Calculated properties

With RPBE//rev-vdW-DF2, we obtain for the reaction N<sub>2</sub>H<sub>4</sub>* + I* → NH<sub>2</sub>NH* + HI* on the Mo(321) surface (remark: not checked against measurements) a reaction energy (each species adsorbed separately) of 1.43 eV.
Calculations on the reaction C4H10O3P* + H* → C4H10 + HO3P* at a full inhibitor layer of butylphosphonic acid (bound by BuPO3H2 + OH* → PC4H10O3* + H2O; 3.4 per nm²) on a-SiO<sub>2</sub> (4.1 OH/nm²) (lateral cell area: 1.45 nm²) with r2SCAN+rVV10 (remark: this method missed its lab check on layers' densities and losses; one patch of a glass that a learned potential made; other bonds change too; the slab has a lower form) yield a reaction energy (to the adsorbed products) of 2.54 eV, a reaction energy (to the separated products) of 3.02 eV and a desorption energy of the gaseous product of 0.48 eV.
With rev-vdW-DF2, we obtain for the reaction NH3* → NH2* + H* on Ru(0001) precovered with 1.3 dmpd per nm² (1.59 nm² cell, dmpd: 2,4-dimethylpentadienyl) (remark: not checked against measurements) a reaction energy (each species adsorbed separately) of -0.32 eV.
With optB88-vdW//rev-vdW-DF2, we obtain for SiCl<sub>3</sub>* dissociation into SiCl<sub>2</sub>* and Cl* on the Si-terminated C49-TiSi<sub>2</sub>(021) surface (a < c < b) (remark: not checked against measurements) a reaction energy (each species adsorbed separately) of -0.50 eV.